formula	space group	method	calculated band gap [eV]
Ga₂Al₅N₇	R3m, #160	DD-RSH-CAM+SOC	4.87